Compound & System & Method & Remark & Ground-state IAO charge of Zn [e] \\
\hline
bilayer of a-Al2O3 on top of a-InGaZn4O7 & Zn atom (bonded to 3 O at 1.89 to 1.96 Å; 2.5 Å from the defect's centre; 3.1 Å into the amorphous InGaZn4O7 from the interface) at an O vacancy (charge +2; 2.2 Å into the amorphous InGaZn4O7 from the interface) in a stack & hybrid DFT (HSE06) & one small model of the interface & 1.49 \\